Computed values

PtSn2VS8 (P-3m1, #164), spin-paired calculation; r2SCAN+rVV10; energy relative to the ferromagnetic start: 308.3 meV per V atom